Calculated properties

According to PET-OMat-S (machine-learned potential), CsCr2P2 in I4/mmm has an elastic constant C44 of 15.40 GPa, a Poisson's ratio (Hill average) of 0.187, a longitudinal speed of sound in a polycrystal of 3.749 km/s, a transverse speed of sound in a polycrystal of 2.326 km/s and an elastic Debye temperature of 265.1 K.

According to SevenNet-0+D3(BJ) (machine-learned potential), InAsO4 in P3121 has an elastic constant C44 of 8.39 GPa, a Poisson's ratio (Hill average) of 0.337, a longitudinal speed of sound in a polycrystal of 2.666 km/s, a transverse speed of sound in a polycrystal of 1.323 km/s and an elastic Debye temperature of 179.2 K.

At the MACE-MPA-0 (machine-learned potential) level, wurtzite GaSb in P63mc shows an elastic constant C44 of 23.15 GPa, a Poisson's ratio (Hill average) of 0.273, a Vickers hardness (empirical estimate) of 4.003 GPa, a longitudinal speed of sound in a polycrystal of 3.985 km/s, a transverse speed of sound in a polycrystal of 2.226 km/s and an elastic Debye temperature of 238.2 K. Experiment gives GaSb (F-43m) a Knoop hardness of 448 kgf/mm² (single crystal), a longitudinal speed of sound of 4.26 km/s (298 K), a transverse speed of sound of 2.52 km/s and a Debye temperature of 265 K (bulk value). Experiment gives GaSb (zincblende, F-43m) a Poisson's ratio of 0.31.

According to SevenNet-l3i5 (machine-learned potential), Cd2 Mg1 Te4 Zn1 in P3m1 has an elastic constant C44 of 11.17 GPa, a Poisson's ratio (Hill average) of 0.342, a longitudinal speed of sound in a polycrystal of 3.232 km/s, a transverse speed of sound in a polycrystal of 1.583 km/s and an elastic Debye temperature of 162.9 K.

According to PBEsol, NiSi2 (nickel disilicide) in Fm-3m has an elastic constant C44 of 75.67 GPa.

According to PBEsol, ZrN (zirconium mononitride) in Fm-3m (lattice parameters set to TiN values) has an elastic constant C44 of 126.4 GPa, a Poisson's ratio (Hill average) of 0.330, a longitudinal speed of sound in a polycrystal of 10.37 km/s, a transverse speed of sound in a polycrystal of 5.230 km/s and an elastic Debye temperature of 830.5 K. As measured, unstrained ZrN (B1, Fm-3m) has a Debye temperature of 515 K (calorimetric, computed per mole of metal atoms only, low-temperature specific heat).

According to PBEsol, fluorite-type platinum dialuminide has an elastic constant C44 of 45.93 GPa.

According to GFN1-xTB (tight binding), InGaAlAs3 in P3m1 has an elastic constant C44 of 12.50 GPa, a Poisson's ratio (Hill average) of 0.368, a Vickers hardness (empirical estimate) of 2.644 GPa, a longitudinal speed of sound in a polycrystal of 4.068 km/s, a transverse speed of sound in a polycrystal of 1.860 km/s and an elastic Debye temperature of 216.8 K.

According to SevenNet-l3i5 (machine-learned potential), ScBi2TiO6 in R3 has an elastic constant C44 of 31.57 GPa, a Poisson's ratio (Hill average) of 0.259, a longitudinal speed of sound in a polycrystal of 3.560 km/s, a transverse speed of sound in a polycrystal of 2.030 km/s and an elastic Debye temperature of 282.8 K.

According to MACE-MPA-0 (machine-learned potential), O2 S1 V1 Zn1 in P4/mmm has an elastic constant C44 of 16.15 GPa and a Poisson's ratio (Hill average) of 0.306.

At the PET-MAD-S 1.6 (machine-learned potential) level, Al1 C4 Si1 Zr6 in P-6m2 shows an elastic constant C44 of 109.5 GPa.

At the MACE-MPA-0 (machine-learned potential) level, ordered Ge2.5Si0.5N4 in I-4 shows an elastic constant C44 of 129.9 GPa, a Poisson's ratio (Hill average) of 0.282, a Vickers hardness (empirical estimate) of 14.40 GPa, a longitudinal speed of sound in a polycrystal of 7.761 km/s, a transverse speed of sound in a polycrystal of 4.273 km/s and an elastic Debye temperature of 629.4 K.

According to MACE-MPA-0 (machine-learned potential), Co7 Mo3 Nb2 Ti1 in R3m has an elastic constant C44 of 67.41 GPa, a Poisson's ratio (Hill average) of 0.320, a longitudinal speed of sound in a polycrystal of 5.645 km/s, a transverse speed of sound in a polycrystal of 2.907 km/s and an elastic Debye temperature of 411.1 K.

According to MACE-MPA-0 (machine-learned potential), Ge1 Mg1 O6 Sn2 in R3 has an elastic constant C44 of 41.60 GPa, a Poisson's ratio (Hill average) of 0.351, a longitudinal speed of sound in a polycrystal of 5.675 km/s, a transverse speed of sound in a polycrystal of 2.721 km/s and an elastic Debye temperature of 390.9 K.

At the MACE-MPA-0 (machine-learned potential) level, Cu3 Fe1 Sb2 in P4mm shows an elastic constant C44 of 33.44 GPa, a Poisson's ratio (Hill average) of 0.347, a longitudinal speed of sound in a polycrystal of 3.842 km/s, a transverse speed of sound in a polycrystal of 1.862 km/s and an elastic Debye temperature of 247.0 K.

According to PET-OMat-S (machine-learned potential), In4NPAs2 in R3m has an elastic constant C44 of 24.17 GPa.

At the EAM (force field) level, Co6 Ti1 W1 in P4/mmm shows an elastic constant C44 of 104.0 GPa.

At the SevenNet-l3i5 (machine-learned potential) level, Br3 Cs2 Hf1 I3 in R3m shows an elastic constant C44 of 3.16 GPa, a Poisson's ratio (Hill average) of 0.310, a longitudinal speed of sound in a polycrystal of 1.623 km/s, a transverse speed of sound in a polycrystal of 0.851 km/s and an elastic Debye temperature of 80.35 K.

At the MACE-MPA-0 (machine-learned potential) level, C2 Hf2 N1 Ti1 in P3m1 shows an elastic constant C44 of 178.6 GPa, a Poisson's ratio (Hill average) of 0.218, a longitudinal speed of sound in a polycrystal of 6.957 km/s, a transverse speed of sound in a polycrystal of 4.179 km/s and an elastic Debye temperature of 608.3 K.

According to PET-OMAD-S+D3(BJ) (machine-learned potential), Mg2AsCl in R3m (remark: doubtful: it relaxed to a cell whose proportions differ from the given one's by over 8%) has an elastic constant C44 of 13.07 GPa, a Poisson's ratio (Hill average) of 0.386, a longitudinal speed of sound in a polycrystal of 3.928 km/s, a transverse speed of sound in a polycrystal of 1.692 km/s and an elastic Debye temperature of 196.9 K.

At the MACE-MPA-0+D3(BJ) (machine-learned potential) level, ordered Hg0.5Zn0.5S in R3m shows an elastic constant C44 of 17.44 GPa, a Poisson's ratio (Hill average) of 0.358, a longitudinal speed of sound in a polycrystal of 3.905 km/s, a transverse speed of sound in a polycrystal of 1.834 km/s and an elastic Debye temperature of 217.3 K.

At the MACE-MPA-0 (machine-learned potential) level, Br1 P1 Rb1 Sc1 in R3m shows an elastic constant C44 of 16.38 GPa, a Poisson's ratio (Hill average) of 0.309, a longitudinal speed of sound in a polycrystal of 4.100 km/s, a transverse speed of sound in a polycrystal of 2.155 km/s and an elastic Debye temperature of 235.1 K.

At the MACE-MPA-0 (machine-learned potential) level, Au2 Ba3 O6 in I4/mmm shows an elastic constant C44 of 22.66 GPa, a Poisson's ratio (Hill average) of 0.348, a longitudinal speed of sound in a polycrystal of 3.863 km/s, a transverse speed of sound in a polycrystal of 1.867 km/s and an elastic Debye temperature of 240.3 K.

According to MACE-MPA-0 (machine-learned potential), Al2 As4 Bi1 In3 in R3m has an elastic constant C44 of 14.34 GPa.